Simulation summary

Formula; Symmetry; Method; Result; lab value
Ag1 Cl2 Cu1; P3m1; DFT (PBEsol); "density 4.694 g/cm³; mean distance to the nearest neighbour 2.332 Å; lattice constant a 3.806 Å; lattice constant c 6.832 Å; mean distance from the Cl site to its 4 nearest neighbours 2.428 Å"; -
NaGaSeTe; P63mc; r²SCAN+D3(BJ); "density 4.402 g/cm³; mean distance to the nearest neighbour 2.739 Å; lattice constant a 3.695 Å; lattice constant c 19.09 Å; mean distance from the Na site to its 4 nearest neighbours 3.062 Å"; -
Mg1 O2 Sn1; Pm; DFT (PBE); "density 4.238 g/cm³; mean distance to the nearest neighbour 2.052 Å; lattice constant a 5.121 Å; lattice constant b 3.608 Å; lattice constant c 11.14 Å; β of the conventional cell 91.97 °"; -
Ge1 Pd2 Si1; P4/mmm; DFT (PBE); "density 8.453 g/cm³; mean distance to the nearest neighbour 2.653 Å; mean distance from the Pd site to its 13 nearest neighbours 2.833 Å"; -
In1 La1 Sb1; I4₁md; DFT (PBE); "density 6.574 g/cm³; mean distance to the nearest neighbour 3.065 Å; lattice constant a 4.349 Å; lattice constant c 20.06 Å; mean distance from the Sb site to its 3 nearest neighbours 2.971 Å"; -
B2 Nb1 Ta1; R3̄m; DFT (PBE); "density 10.05 g/cm³; mean distance to the nearest neighbour 2.302 Å; lattice constant a 3.256 Å; lattice constant c 15.94 Å; mean distance from the Nb site to its 6 nearest neighbours 2.302 Å"; -
In1 Te1; R3m; PBE+D3(BJ); "density 5.722 g/cm³; mean distance to the nearest neighbour 2.825 Å; lattice constant a 4.324 Å; lattice constant c 26.07 Å; mean distance from the Te site to its 3 nearest neighbours 2.862 Å"; In1 Te1 (I4/mcm): density 6.29 g/cm³ (298 K)
As2 Hg1 Mg1 O7; C2; DFT (PBEsol); "density 5.723 g/cm³; mean distance to the nearest neighbour 1.786 Å; lattice constant a 10.93 Å; lattice constant b 8.464 Å; lattice constant c 6.837 Å; β of the conventional cell 116.7 °"; -